crystal	symmetry	case	measured	method	remark	result
Cr3VB2	Fmm2	ε = +1.6% along [001], all other strain components zero	-	PET-OMat-S (machine-learned potential)	without LO-TO splitting	highest zone-center phonon 633 cm⁻¹
WMgF6	Fm-3m	-	-	r2SCAN	-	lowest optical phonon at the zone centre (negative if imaginary) -29.11 cm⁻¹
Mn2CoSn3	Cmmm	-	-	WC	-	calculated band gap 0.00 eV
CdSiAs2	P-4m2	-	CdSiAs2 (chalcopyrite, I-42d): density = 5.12 g/cm³ (298 K, X-ray)	r2SCAN	-	density 5.006 g/cm³; mean distance to the nearest neighbour 2.457 Å; lattice constant a 3.957 Å; lattice constant c 6.150 Å; mean distance from the Si site to its 4 nearest neighbours 2.405 Å
Zn2BeS2Te	Imm2	-	-	PET-MAD-S 1.6 (machine-learned potential)	-	formation energy -0.83 eV per atom
Zr3Ti3MnCo2Pd3	Cmm2	-	-	r2SCAN	-	mean distance from Mn to its 4 nearest neighbours 2.515 Å
Mg2BaO3	Immm	-	-	r2SCAN	-	density 4.915 g/cm³; mean distance to the nearest neighbour 2.149 Å; lattice constant a 3.595 Å; lattice constant b 4.164 Å; lattice constant c 10.56 Å; mean distance from the Ba site to its 8 nearest neighbours 2.831 Å
VZrHf2N4	Pmm2	fixed Hf2ZrTaN4 cell	-	PBEsol	-	electron-phonon coupling constant λ 0.700; electrons' mean free path at 300 K 2.634 nm
Be2SeTe	I-42d	+1.5% biaxial strain in the (100) plane	-	r2SCAN	-	lattice constant c 10.97 Å; density 4.625 g/cm³; mean distance to the nearest neighbour 2.316 Å; shortest distance from Te to its first shell of neighbours 2.444 Å; longest distance from Te to its first shell of neighbours 2.449 Å; strain normal to the (100) plane -1.167 %
Cr3N2	R-3m	-	-	r2SCAN	-	density 6.219 g/cm³; mean distance to the nearest neighbour 2.010 Å; lattice constant a 2.859 Å; lattice constant c 20.82 Å; mean distance from the Cr site to its first shell of neighbours 2.033 Å
Sc6Al2CN	Fm-3m	-	-	HSE06	-	density of states within about 0.2 eV of the Fermi level 0.260 states/eV per atom
IrSc4Mg3	P4/mmm	-	-	SevenNet-l3i5 (machine-learned potential)	-	formation energy -0.33 eV per atom
Hf2MgC	R3m	-	-	PBEsol	-	formation energy -0.50 eV per atom
C6N6O3	P63/m	under 1 GPa	-	r2SCAN+D3(BJ)	-	volume 12.1 Å³ per atom
Mg2AuGaSe4	I-42m	at 2 GPa	-	r2SCAN+D3(BJ)	-	volume 24.1 Å³ per atom
CsLuSSe	R3m	-	-	MS-B86bl	-	electron effective mass 0.49 electron masses